Simulation summary

crystal; space group; case; method; remark; result
Ge2Zn2SeTe3; P3m1; -; r2SCAN+rVV10; -; "lattice constant a 4.074 angstrom; unit-cell parameter c 17.50 angstrom; density 4.871 g/cm^3; average nearest-neighbor distance 2.616 angstrom"
IrAuS4; P2/m; +1.5% biaxial strain in the (001) plane; HSE06 hybrid DFT; -; "first-shell Ir bond distance (max.) 2.386 angstrom; (001) out-of-plane strain -0.470 %"
MgCd3Zn2Se6; Cm; -1.5% equibiaxial strain in (001), other strain components zero; r2SCAN meta-GGA; -; "average nearest-neighbor distance 2.502 angstrom; shortest Mg nearest-neighbour distance 2.523 angstrom; first-shell Mg bond distance (max.) 2.600 angstrom"
NaAuH2S2; Pm; -; SCAN; doubtful; direction-averaged hole mass m_h (harmonic mean) 1.091 m_0
CdSn4S2Te3; I4/mmm; -; PET-MAD-S 1.6 (machine-learned potential); -; frequency of the lowest Γ-point optical mode (negative values denote imaginary frequencies) -114.2 1/cm
LiAgPb2S3; Cm; -; rVV10; -; average electron effective mass 0.25 m_0
CuGaTeS; Cc; -; HSE06 hybrid DFT; -; "lattice constant a 8.070 angstrom; b lattice parameter 8.073 angstrom; unit-cell parameter c 6.845 angstrom; density 5.317 g/cm^3; average nearest-neighbor distance 2.391 angstrom; angle β between the conventional lattice vectors a and c 124.9 °"
ScMn2; Fd-3m; -; HSE06 hybrid DFT; doubtful: the cell isn't fully relaxed; magnetic moment 2.0 Bohr magnetons per atom
Ba2TlSbO6; R-3; -; DD-r2SCANH; -; calculated E_gap 2.3 eV
Pt3CuAl2; P3m1; -; MACE-MPA-0 (machine-learned potential); without LO-TO splitting; top zone-centre optical mode 360 1/cm
Zr3Co2Cu; P4/mmm; -; MACE-MPA-0 (machine-learned potential); without LO-TO splitting; top zone-centre optical mode 172 1/cm
Rb2Sc2Sb2S; I4/mmm; -; r2SCAN meta-GGA; -; calculated E_gap 0.0 eV
FeAgO4; I-4; -; MACE-MPA-0 (machine-learned potential); -; cell volume per atom 16 A^3/atom
Ti2Ag; I4/mmm; [001] axis strained by -2.25%, remaining dimensions unchanged; HSE06 hybrid DFT; -; "N(E) within ~0.2 eV of E_F 0.349 states/eV per atom; ⟨v_F⟩ 5.524 10⁵ m/s; energy difference ΔE with respect to the unstrained lattice 3.852 meV/atom; uniaxial stress (tension positive) -3.254 GPa"
Pb3CdSe4; P4/mmm; -; MACE-MPA-0 (machine-learned potential); -; "C44 15.17 GPa; isotropic Poisson ratio (VRH) 0.289; longitudinal sound velocity v_l (polycrystalline) 3.116 km/s; polycrystalline shear wave velocity 1.697 km/s; Debye temperature derived from elastic moduli 184.3 K"
MgZnSSe; Pm; -; DFT (PBEsol); -; "shortest Mg nearest-neighbour distance 2.432 angstrom; first-shell Mg bond distance (max.) 2.552 angstrom"